DFT results

When CoAuCuIn (F$\bar{4}$3m) is calculated with AM05 (remark: doubtful), the spin polarization near the Fermi level is -43.65 % and the largest single-site spin moment (m$_{max}$) is 0.808 Bohr magnetons. When a neutral Co antisite on the Si site (next to 4 Ni) in CoNi$_{2}$Si$_{6}$ (P$\bar{3}$m1) (supercell size: 36 atoms) is calculated with DFT (PBE), the spin polarization near the Fermi level is -14.57 %, the total magnetic moment per cell is 1.158 Bohr magnetons and the largest single-site spin moment (m$_{max}$) is 0.953 Bohr magnetons. When the (100) surface of FeCl2 (P42/mnm) (5.9 Å film) is calculated with DFT (PBE) (remark: not the ground state), the spin polarization near the Fermi level is -100 % and the largest single-site spin moment (m$_{max}$) is 3.417 Bohr magnetons. When Sb substituting for Fe in mackinawite (FeS) (P4/nmm) (1 in 16) is calculated with rVV10 (remark: doubtful), the spin polarization near the Fermi level is -4.73 %, the total magnetic moment per cell is 2.699 Bohr magnetons and the largest single-site spin moment (m$_{max}$) is 1.789 Bohr magnetons. When the (110) surface of CoTi (Pm-3m) (8.3 Å film) is calculated with DFT (PBE) (remark: doubtful), the spin polarization near the Fermi level is 28.74 %. When the neutral Nd vacancy in NdB$_{6}$ (Pm$\bar{3}$m) (supercell size: 28 atoms) is calculated with DFT (PBEsol), the spin polarization near the Fermi level is 92.15 %, the total magnetic moment per cell is 9.82 Bohr magnetons and the largest single-site spin moment (m$_{max}$) is 3.038 Bohr magnetons. We ran r2SCAN meta-GGA on the (110) surface of ScTaFeCo (P4mm) (6.5 Å film) (remark: doubtful) and found that its spin polarization near the Fermi level is -19.53 %. We ran DFT (PBE) on RuFeNiAl (F-43m) (remark: doubtful: the average over energy may be far from the value at the Fermi level itself, and can even change the other way) and found that its spin polarization near the Fermi level is -40.94 %. We ran DFT (PBEsol) on the (100) surface of Mn2Sb (P4/nmm) (7.7 Å film) (remark: not the ground state) and found that its spin polarization near the Fermi level is -9.28 % and its largest single-site spin moment (m$_{max}$) is 3.181 Bohr magnetons. When Pt substituting for Co (next to 2 Co, 4 Fe and 6 Ni) in Fe2Co3Ni3 (P-4m2) (1 in 12) is calculated with DFT (PBEsol) (remark: doubtful: the average over energy may be far from the value at the Fermi level itself, and can even change the other way), the spin polarization near the Fermi level is -42.63 %. When Mo4AlS8 (I-4m2) is calculated with DFT (PBEsol) (remark: doubtful: the smearing may have much effect on the result), the spin polarization near the Fermi level is -4.81 % and the largest single-site spin moment (m$_{max}$) is 0.097 Bohr magnetons. We ran DFT (PBEsol) on C substituting for N (next to 3 V) in Al$_{3}$V$_{3}$N$_{8}$ (P$\bar{6}$) (dopant: C, 12.5%) and found that its spin polarization near the Fermi level is -0.65 %. We ran r2SCAN meta-GGA on the (110) Heusler-type Mn$_{3}$Si surface (7.9 Å slab) and found that its spin polarization near the Fermi level is -9.60 %. When the (0001) hcp Co surface (P6$_{3}$/mmc) (7.9 Å slab) is calculated with DFT (PBEsol), the spin polarization near the Fermi level is -59.94 % and the largest single-site spin moment (m$_{max}$) is 1.796 Bohr magnetons. We ran DFT (PBEsol) on the (100) NiFe surface (C2) (6.0 Å slab) (remark: doubtful) and found that its spin polarization near the Fermi level is -58.71 %. When the (111) L12 PtNi$_{3}$ surface (Pm$\bar{3}$m) (10.6 Å slab) is calculated with DFT (PBE), the spin polarization near the Fermi level is -72.16 % and the largest single-site spin moment (m$_{max}$) is 0.801 Bohr magnetons. When TiCrFe$_{2}$S$_{4}$ (P2/m) is calculated with LAK (remark: doubtful: the average over energy may be far from the value at the Fermi level itself, and can even change the other way), the spin polarization near the Fermi level is -83.86 %. When C substituting for B in Fe$_{2}$AlB$_{2}$ (Cmmm) (dopant: C, 25%) is calculated with DFT (PBE), the spin polarization near the Fermi level is -28.89 %, the total magnetic moment per cell is 5.385 Bohr magnetons and the largest single-site spin moment (m$_{max}$) is 1.399 Bohr magnetons. We ran DFT (PBE) on Ni substituting for Fe in Co2FeAl (Fm-3m) (1 in 8) (remark: doubtful: the average over energy may be far from the value at the Fermi level itself, and can even change the other way) and found that its spin polarization near the Fermi level is -9.26 %. We ran DFT (PBE) on CdFeO$_{2}$ (R$\bar{3}$m) and found that its spin polarization near the Fermi level is -94.04 % and its largest single-site spin moment (m$_{max}$) is 3.639 Bohr magnetons. We ran DFT (PBEsol) on a slab cut parallel to the (100) plane of NiCu (roughly 8 Å in thickness, a {111} face of the cubic parent, outermost copper substituted with silver) and found that its spin polarization near the Fermi level is -52.39 %. When the (0001) surface of karelianite (V$_{2}$O$_{3}$) (4.7 Å slab) is calculated with PBEsol+U (remark: doubtful: the result may owe much to the strain of another method's geometry), the spin polarization near the Fermi level is 100 % and the largest single-site spin moment (m$_{max}$) is 2.051 Bohr magnetons. We ran WC on Ti$_{3}$Cr$_{2}$N$_{5}$ (C2/m) and found that its spin polarization near the Fermi level is -6.18 % and its largest single-site spin moment (m$_{max}$) is 1.955 Bohr magnetons. We ran DFT (PBE) on AgIr (P4/mmm) and found that its spin polarization near the Fermi level is -13.90 %, its largest single-site spin moment (m$_{max}$) is 0.657 Bohr magnetons, its ħω_p (directional average) is 6.960 eV, its Drude plasma frequency for light polarized in the basal plane is 7.929 eV and its c-axis Drude plasma frequency is 4.427 eV.